We ran rev-vdW-DF2 on solid Fe(C8H13SeSi)(C5H5) (C8H13SeSi has SMILES C[Si](C)(C)[Se]c1ccc[cH-]1) (molecular crystal, space group Pnma, 4 formula units per primitive cell) (remark: this method missed its lab check on differences between like compounds) and found that its vibrational zero-point energy of the vapour relative to the solid is -3.6 kJ mol⁻¹.
When an In atom (bonded to 6 O at 2.13 to 2.33 Å) in amorphous In-Ga oxide (In:Ga = 3:1) (defect-free, quenched sample 7) is calculated with r2SCAN with semicore states (remark: such values missed their lab check, which had only other elements; a learned potential made the glass; the sign means little, as η is near 1), the C_Q (e²qQ/h) of ¹¹⁵In is 232 MHz.
When F on Te's site in zinc-blende CdTe [F-43m] (charge +1) is calculated with r²SCAN (remark: such values missed their lab check, which had only other elements), the initial-state Cd 3d core-level binding-energy shift relative to the perfect crystal, averaged over 2 atoms 2.2 Å from the defect center is 0.06 eV, the initial-state Te 3d core-level binding-energy shift relative to the perfect crystal, averaged over 4 atoms 4.0 Å from the defect center is 0.20 eV, the initial-state Cd 3d core-level binding-energy shift relative to the perfect crystal, averaged over 2 atoms 4.1 Å from the defect center is 0.62 eV, the initial-state Te 3d core-level binding-energy shift relative to the perfect crystal, averaged over 2 atoms 4.5 Å from the defect center is 0.29 eV, the initial-state Cd 3d core-level binding-energy shift relative to the perfect crystal, averaged over 2 atoms 4.7 Å from the defect center is 0.16 eV and the initial-state Te 3d core-level binding-energy shift relative to the perfect crystal, averaged over 2 atoms 4.8 Å from the defect center is 0.35 eV.
When the reaction Ir(EtCp)(CO)2* → Ir(EtCp)(CO)* + CO* on Ir(111) precovered with 5.6 NH per nm² (supercell area of 1.61 nm²) is calculated with RPBE//rev-vdW-DF2 (remark: the layer has a lower arrangement that the search missed; the barrier may be too high, as the path starts above the reactants' lowest state; the layer rearranges into a higher form than its reference, and a lower one may exist; the search may have missed a lower arrangement of the layer; it binds differently on the clean surface), the difference in gas-referenced transition-state energy between the covered and clean surfaces (covered − clean) is 2.23 eV.
We ran harmonic transition-state theory on r2SCAN+rVV10//rev-vdW-DF2 on the reaction CO* → C* + O* on Si-terminated NiSi2(111) precovered with 7.8 CO per nm² (supercell area of 1.15 nm²) (remark: the same calculation in rev-vdW-DF2 missed its lab check on clean surfaces' barriers; the surface itself rearranges; an adsorbed state may be short-lived; the layer has a lower arrangement that the search missed; the layer is metastable) and found that its log10 of the forward rate constant in s⁻¹ at 200 °C is -2.6, its log10 of the forward rate constant in s⁻¹ at 300 °C is 0.2 and its log10 of the forward rate constant in s⁻¹ at 400 °C is 2.2.
When Mo(CH2CHCHCH2)3 adsorbed on Mo(110) precovered with 9.1 CO per nm² (1.75 nm² cell) is calculated with rev-vdW-DF2 (remark: this method missed its lab check on clean surfaces; the program warned about an electronic state; includes a transfer of charge that depends on the cell, and is probably overstated), the surface binding energy of the adsorbate, E_b (negative if bound) is -1.06 eV.
When tetragonal (P42/nmc) HfO2 with N on 1.56% of the anion sites and H on 1.56% of the anion sites (stress-free, Hf32O62NH cell) is calculated with r2SCAN+rVV10, the mean net Bader charge of Hf is 2.73 e, the mean net Bader charge of O is -1.37 e, the mean net Bader charge of N is -1.76 e and the mean net Bader charge of H is -0.63 e.
When Mg on Al's site next to Ti on Al's site in wurtzite AlN [P63mc] (in its lowest form at each charge) is calculated with HSEsol (remark: not checked against measurements), the trace of the relaxation volume tensor for q = +1, E_F at the VBM is 7.6 Å³, the trace of the relaxation volume tensor for q = +1, E_F at the CBM is 14.4 Å³, the strain derivative of the defect formation energy, dE_f/dε, for biaxial tension in the (001) plane, q = +1, E_F at the VBM is -147 meV/%, the strain derivative of the defect formation energy for uniaxial stress along [100] (tensile strain positive), charge state +1, E_F at the VBM, minimum over defect orientations is -53 meV/% and the formation energy change per unit tensile strain under [100] uniaxial stress, highest value over orientations, q = +1, E_F at the valence band maximum is -51 meV/%.
When a Cl atom (bonded to Al of the surface; accepting an H bond from O) of reacted SiH2Cl2 (split into ClH3OSi (with OH from the slab, with no bond to the surface) and Cl (on Al)) on hydroxylated α-Al2O3(0001), with 5.1 terminal OH and 5.1 bridging OH per nm² (coverage 0.73 per nm²) is calculated with PBEsol ΔSCF on r2SCAN+rVV10 geometries (remark: its lab check passed, but had no case like this; other products may be lower), the Cl 2p3/2 BE (vs. E_vac of the adsorbate-free surface, one-point calibration to experiment) is 204.55 eV.
When an O atom (bonded to 4 In at 2.07 to 2.31 Å) in amorphous In-Zn-O with In:Zn = 5:1 (defect-free quenched configuration #6) is calculated with LAK on r2SCAN geometries (remark: such values missed their lab check; a learned potential made the glass), the nuclear quadrupole coupling constant C_Q of ¹⁷O is -1.98 MHz.
When the gas-phase protolysis Co(Me-amd)2 + HCl → Co(Me-amd)Cl + HMe-amd (HMe-amd: N,N'-dimethylacetamidine, Me-amd: N,N'-dimethylacetamidinate) is calculated with ωB97X-D3(BJ), the new Co–Cl bond length in the first product is 2.15 Å, the MBO(Co–Cl) for the new bond in the first product is 1.01, the Hirshfeld charge of Co in the first product is 0.39 e, the d(H–N) of the new bond in the second product is 1.00 Å and the Mayer bond order of the new H-N bond in the second product is 0.97.
We ran binary-encounter-Bethe (BEB) theory on G0W0 levels//ωB97X-D3(BJ) on gaseous PO2Br (name: bromodioxophosphorus) (remark: not checked against measurements) and found that its electron-impact total ionization cross section (TICS) at 12 eV is 0.00182 Å², its electron-impact total ionization cross section (TICS) at 15 eV is 0.699 Å², its electron-impact total ionization cross section (TICS) at 20 eV is 2.65 Å², its electron-impact total ionization cross section (TICS) at 30 eV is 5.60 Å², its electron-impact total ionization cross section (TICS) at 50 eV is 8.28 Å² and its electron-impact total ionization cross section (TICS) at 70 eV is 9.02 Å².
We ran rev-vdW-DF2 on the band of the rock of CH3 bonded to O (6 modes per cell) at the reacting site before the step O-Hf(OMe)3* + H2O → O-Hf(OH)(OMe)2* + MeOH (earlier: Hf(OMe)4 monomer binds at O-H and loses OMe as MeOH) on SiO2(101) (α-cristobalite, 4.9 single silanols/nm²) (1.6 nm² surface cell) (remark: not checked against measurements) and found that its IR intensity per cell with the field normal to the surface is 5.3 km/mol.
We ran rev-vdW-DF2//r2SCAN+rVV10 on initially clean Ru(0001) after adsorption of 5.3 F atoms per nm² (0.76 nm² supercell) (remark: r2SCAN+rVV10 missed its lab check on level shifts) and found that its work function change relative to the unmodified surface is 0.69 eV.
We ran CCSD(T)//ωB97X-D3(BJ) on the gas-phase dissociation SnMe2(NMe2) → SnMe(NMe2) + CH3 (remark: not checked against measurements) and found that its ΔE_diss(0 K) is 1.16 eV.
When a surface Hf atom (bonded to 6 O, and to O of the adsorbate; 3.0 Å below the adsorbate-free surface's top heavy atom) beside the adsorbed product of the step O-AlMe2* + H2O → O-AlMe(OH)* + CH4 (earlier: AlMe3 monomer binds at O-H and loses Me as CH4) on a-HfO2 (6.7 OH/nm²) (coverage = 0.84/nm2) is calculated with r2SCAN on r2SCAN+rVV10 geometries (remark: one small patch, and a learned potential made the glass; the product may have lower forms), the Hf Bader charge (ground state) is 2.69 e and the Bader charge of Hf with the core hole (hole charge included) is 2.84 e.
When Si on Ga's site next to a vacancy of P in zinc-blende GaP [F-43m] (charge -1, spin 1/2, about C1 symmetry, nucleus: P with 4 Ga at 2.35 to 2.41 Å, 2.41 Å from the atom with the most spin) is calculated with PBEsol on HSE06 geometries (remark: a lower, rearranged state exists; the isotropic part lacks core polarization; in a test radical the isotropic part was over 25% off the all-electron value), the ³¹P Fermi contact hyperfine constant is 141 MHz and the dipolar ³¹P hyperfine coupling T (A∥ = A_iso + 2T) is 19.2 MHz.
We ran HISS on interstitial H in amorphous In-Hf-O with an In/Hf atomic ratio of 5/1 (Δμ = 0 relative to ½H2, E_F = CBM, sample 2 with 155 atoms) (remark: a learned potential made the glass; the activation energy is too high, to judge by measurements on In-Ga-Zn oxides) and found that its E_form,min + E_mig (long-range), charge +1 is 0.68 eV.
We ran DD-r2SCAN on the N_{i} defect in monoclinic zirconia [P21/c] (total magnetization (μB): 1 for q = +4, 0 for q = +3, metastable minimum for q = +4) (remark: one charge is never the lowest (negative U); the host also self-traps holes; from an extrapolated curve; such barriers missed their lab check, and real ones can be far lower) and found that its classical hole capture barrier at charge +3 from the configuration coordinate diagram is 0.14 eV and its activation barrier for capture of a hole at charge +3, Marcus model is 0.14 eV.
We ran ωB97M(2) with measured sublimation enthalpies and rev-vdW-DF2's formation energy of the solid on the reaction 2 Ni(tmeda)Cl2(g) + 13/3 Al(CH3)3(g) → Ni2Al3(s) + 4/3 AlCl3(g) + 2 tmeda(g) + 13/4 C2H4(g) + 13/2 CH4(g) (tmeda: tetramethylethylenediamine) (remark: the same calculation in ωB97M-V missed its lab check) and found that its ΔH_r at 298 K is -4.73 eV.
We ran LAK on r2SCAN geometries on F-43m InAs containing 5.6×10²⁰ cm⁻³ of Hf_In defects (3.12% of In sites) (neutral dopant repeated periodically, cell clamped at the dopant-free r2SCAN+rVV10 lattice, SO coupling ignored) (remark: not checked against measurements; dopant states pin the Fermi level, so the carrier count is an estimate) and found that its dopant-induced VB edge shift (host-core reference) is -0.111 eV, its Bloch character retained by the valence band edge is 92 %, its Hf contribution to the valence band maximum is 2.5 %, its valence band edge spin splitting (minority minus majority) is 0.005 eV, its E_C(doped) − E_C(undoped) with the host cores aligned is 0.057 eV and its unfolded weight at the conduction band edge E_c is 97 %.
We ran RPBE at r2SCAN's lattice on Hf on Y's site next to Si on Y's site in cubic Y2O3 [Ia-3] (charge -2, C1 symmetry) and found that its mean Si–O distance (defect Si to 2 O neighbours) is 1.801 Å.
When Mg on In's site next to Mo on In's site in bixbyite In2O3 [Ia-3] (charge +1, spin 1/2, on the In site with 6 O at a mean 2.18 Å and the In site with 6 O at a mean 2.19 Å, about C1 symmetry, nucleus: Mo with 6 O at 1.81 to 2.20 Å, part of the defect and with the most spin) is calculated with r2SCAN on HSE06 geometries, the Voronoi spin population of the atom is 0.801 electrons.
When gaseous HNO3 (name: nitric acid) is calculated with binary-encounter-Bethe (BEB) theory on G0W0 levels//ωB97X-D3(BJ) (remark: this method missed its lab check), the maximum total electron-impact ionization cross section is 6.30 Å².